At the r2SCAN meta-GGA level, diffusion of the interstitial F along the (211) twin boundary in θ-CuAl2 (remark: not checked against measurements) shows a migration energy along [01-1] of 1.54 eV, an Em (in-plane, ⊥ [01-1]) of 1.54 eV, a minimum migration barrier over directions, relative to the bulk value of 1.28 eV and a migration barrier in the easiest direction minus the bulk's, plus the segregation energy of 0.81 eV.
According to HSE06 on r2SCAN geometries, interstitial titanium (Ti_i) diffusion in Ta4N3 (I4/mmm) (vacancy-ordered rock-salt structure) (remark: not checked against measurements; a hybrid on so coarse a k-mesh is unreliable in a metal) has an activation energy for migration within the (001) plane of 2.86 eV.